First-principles data

Task: estimate the PBE0-D3(BJ)//ωB97X-D3(BJ) result for the complex formed between InF3 and SiCl3 prior to the gas-phase abstraction yielding InF2 and SiCl3F (spin-1/2 state) (remark: not checked against measurements).
Answer: enthalpy relative to the separated reactants at 298 K -38.1 kJ mol⁻¹

Q: What does RPBE//rev-vdW-DF2 give for CH3OH* → CH3* + OH* on Mo(110) (remark: a lower path, on which other bonds change too, may exist)?
A: The E_a from the adsorbed reactant is 1.25 eV and the apparent activation energy relative to the gas-phase reactant is 0.98 eV.

Task: estimate the PBE0-D3(BJ)//ωB97X-D3(BJ) result for the reaction Si(GeH3)F3(g) + e⁻ → SiF3(g) + GeH3⁻(g) (remark: not checked against measurements).
Answer: thermochemical threshold at 0 K 1.73 eV

Q: What does RPBE//rev-vdW-DF2 give for the surface reaction CHCHCCHC* + O* ⟶ CCHCCHC* + OH* on the Rh(111) slab?
A: The activation energy relative to the separately adsorbed reactants is 1.75 eV.